DFT results

[DFT (PBEsol)] Cu2MgS4Si in I-42m, no. 121: c13 = 69.33 GPa, c33 = 101.9 GPa, c44 = 40.93 GPa, Poisson's ratio (Voigt–Reuss–Hill average) = 0.340, longitudinal wave velocity of the polycrystalline aggregate = 5.960 km/s, transverse elastic wave velocity in the polycrystal = 2.935 km/s
[DFT (PBEsol)] elpasolite-type AlF6NaRb2: CBM effective mass = 0.49 m_e